{"formula": "CrVO3", "sg": "P1", "xc": "r2SCAN+U", "hole eff. mass (21° from [1−10]) [m0]": 4.9, "hole effective mass at 22° from the a axis [m0]": 9.3}
{"formula": "schmitterite (UTeO5)", "sg": "Pbcm", "xc": "r2SCAN+rVV10", "hole effective mass along the c axis [m0]": 1.6, "mh* along b [m0]": 4.9, "mh* (∥ a) [m0]": 5.9}
{"formula": "C5H3NOS", "sg": "P2_1/c", "xc": "r2SCAN+rVV10", "hole effective mass at 3° from the a axis [m0]": 4.3, "mh* along b [m0]": 21, "hole eff. mass (3° from ab-plane normal) [m0]": 48}
{"formula": "C9H9NO2S", "sg": "P-1", "xc": "r2SCAN+rVV10", "hole effective mass at 2° from the a axis [m0]": 1.6, "hole effective mass at 6° from the c axis [m0]": 34}
{"formula": "Cs2UIBr5", "sg": "I4mm", "xc": "r2SCAN+U", "basal-plane hole effective mass [m0]": 6.0, "hole effective mass along the c axis [m0]": 4.1}
{"formula": "K3Sr2IrO6", "sg": "C2/m", "xc": "r²SCAN", "mh* along b [m0]": 11, "hole effective mass at 13 degrees from the direction perpendicular to the bc plane [m0]": 18}
{"formula": "Pb2SnCl8", "sg": "C2/m", "xc": "r2SCAN+rVV10", "hole effective mass at 5 degrees from the direction perpendicular to the bc plane [m0]": 1.5, "hole effective mass at 5° from the c axis [m0]": 12, "mh* along b [m0]": 13}
{"formula": "MgFeBr4", "sg": "C2/m", "xc": "r2SCAN+U+rVV10", "mh* (∥ a) [m0]": 1.9, "mh* along b [m0]": 5.6}